DFT results

HSE06 hybrid DFT run on Sc3Al3SiN5 (space group Cm), close pair finished: computed widest DOS gap near the Fermi level EF = 0.231 eV, computed energy separation between the highest filled and lowest empty states = 0.231 eV
HSE06 hybrid DFT run on H2S2SeTh2, substitutional Bi on the Se site (BiSe) in a sheet, 1 out of 4 (remark: doubtful: differences from other cells or methods may come from unequal k-meshes, smearings or other settings) finished: computed widest DOS gap near the Fermi level EF = 2.281 eV, computed energy separation between the highest filled and lowest empty states = 0.434 eV
r²SCAN0 run on I4InNaRb2 (space group P2/m, No. 10), substitutional Te on the I site (TeI) (next to 2 In, 1 Na and 3 Rb), 1 out of 16 finished: computed widest DOS gap near the Fermi level EF = 2.281 eV, total spin magnetic moment of the cell = 1 μ_B, largest atomic spin magnetic moment = 0.276 μ_B
DD-r²SCANH run on CsCuSe4 (space group P2_12_12_1, No. 19) finished: computed widest DOS gap near the Fermi level EF = 1.495 eV, computed energy separation between the highest filled and lowest empty states = 1.495 eV